Compound & System & Functional & Remark & Rh-Cl separation at the saddle point for the dissociating bond [Å] & Cl-H bond length in the transition state (forming bond) [Å] & ν‡ (magnitude of the imaginary frequency, fixed slab) [1/cm] & net atomic Bader charges summed over the adsorbate in the transition state [e] & Zero-point energy correction to the forward activation energy [eV] \\
\hline
RhCl(PF3)2* + H* → Rh(PF3)2* + HCl* on Rh(111) predosed to 5.1 H per nm² & 1.57 nm² surface supercell & rev-vdW-DF2 & the barrier may be too low, as DFT didn't follow the whole path; DFT didn't follow the whole path & 5.62 & 1.33 & 23 & -0.05 & -0.01 \\